Computed values

At the DFT-r2SCAN level, Ca₃MgO₄ (space group #65) shows a hole mass (along c) of 1.3 m_e, a hole mass (along a) of 1.3 m_e and a hole mass (along b) of 2.2 m_e.

At the r2SCAN+U level, Fe2PaWO8 (space group I-4m2) shows a hole mass (in the ab plane) of 29 m_e.

According to DFT-r2SCAN, NaYSiS₄ (space group #4) has a hole mass (along b) of 1.2 m_e, a hole mass (at 11° from [10−1]) of 1.5 m_e and a hole mass (along [101]) of 12 m_e.

According to DFT-r2SCAN, ZnInGaSe₂S₂ (space group #5) has a hole mass (at 3° from a) of 0.43 m_e, a hole mass (along b) of 1.1 m_e and a hole mass (at 3° from the normal to the ab plane) of 3.4 m_e.